Simulation summary

Compound, System, Method, Remark, Result
H-terminated Si(111) (one H per surface Si atom), "band of the symmetric Hf-Cl stretch of Cl bonded to Hf (one mode per cell) at the reacting site after the step Si-H* + HfCl4 → Si-HfCl3* + HCl, 1.2 nm² cell", rev-vdW-DF2, not checked against measurements; the product may have lower forms, infrared intensity per cell for polarization perpendicular to the surface 11 km/mol
α-cristobalite SiO2(101) with 4.9 single silanols per nm², "band of the Si-O stretch of OH bonded to Si (mixed with the bend of OH bonded to Si; motion of the slab's own bonds; 5 modes per cell) at the reacting site before the step O-H* + Hf(OMe)4 → O-Hf(OMe)3* + MeOH, 1.6 nm² cell", PBEsol, "not checked against measurements; rough, from few k-points", IR intensity per cell summed over both in-plane directions 710 km/mol